Simulation summary

BiIn4Sb3O16 in P-1, #2
functional: derived from HSE06 and from an estimate of the branch point (r2SCAN)
E_BP − E_CBM (shifted): 1.100 eV

Tl2Ge2O7 in Imma
functional: derived from HSE06 and from an estimate of the branch point (r2SCAN)
E_BP − E_CBM (shifted): 1.480 eV